r2SCAN+rVV10 gives 2H-WSe$_{2}$ (space group P63/mmc) with Sb replacing 2.08% of the Se atoms (6.7×10²⁰ cm⁻³) (bulk layered material, neutral dopants in a periodic supercell, r2SCAN+rVV10 lattice constants of the pristine host) (remark: not checked against measurements; rough, as the carriers share unlike valleys) an average linear lattice strain if the cell were allowed to relax of 0.093 %, an eigenstrain along the c axis of -0.129 %, a basal-plane strain upon cell relaxation of 0.205 %, a fractional lattice constant change divided by dopant number density of 1.39 Å3 and a computed ΔE$_{g}$ from dopant-induced strain only of -0.008 eV.
r2SCAN meta-GGA gives Si-doped AlSb (F-43m, 5.4×10²⁰ cm⁻³, 3.12% of Sb sites substituted) (periodic neutral dopants, pristine r2SCAN+rVV10 cell) (remark: not checked against measurements) an average linear lattice strain if the cell were allowed to relax of -0.251 %, a fractional lattice constant change divided by dopant number density of -4.68 Å3 and a computed ΔE$_{g}$ from dopant-induced strain only of -0.010 eV.
r2SCAN meta-GGA gives GaP (F-43m) with a substitutional carbon concentration of 1.5×10²¹ cm⁻³ (6.25% of the gallium sublattice) (periodically repeated neutral dopants, lattice constants fixed at the undoped r2SCAN values) (remark: not checked against measurements) an average linear lattice strain if the cell were allowed to relax of -1.076 %, a fractional lattice constant change divided by dopant number density of -6.98 Å3 and a computed ΔE$_{g}$ from dopant-induced strain only of -0.054 eV.
r2SCAN meta-GGA predicts that rutile GeO$_{2}$ (P42/mnm) with W at 2.08% of the Ge positions and a dopant density of 7.5 × 10²⁰ /cm³ (periodic array of neutral dopants, at the undoped r2SCAN lattice, site symmetry mmm) (remark: not checked against measurements; another form is close in energy, and other methods may prefer it) has an average linear lattice strain if the cell were allowed to relax of 0.200 %, an eigenstrain along the c axis of 0.313 %, a basal-plane strain upon cell relaxation of 0.143 %, a fractional lattice constant change divided by dopant number density of 2.67 Å3 and a computed ΔE$_{g}$ from dopant-induced strain only of -0.091 eV.
r2SCAN meta-GGA predicts that GaAlAs$_{2}$ (space group P-4m2) with 12.5% of the Al atoms replaced by Si (1.4×10²¹ cm⁻³) (ordered alloy phase, periodic dopants in the neutral charge state, lattice vectors of the r2SCAN-relaxed undoped host) (remark: not checked against measurements; rough, as the carriers share unlike valleys) has an average linear lattice strain if the cell were allowed to relax of -0.058 %, an eigenstrain along the c axis of 0.068 %, a basal-plane strain upon cell relaxation of -0.122 %, a fractional lattice constant change divided by dopant number density of -0.43 Å3 and a computed ΔE$_{g}$ from dopant-induced strain only of 0.002 eV.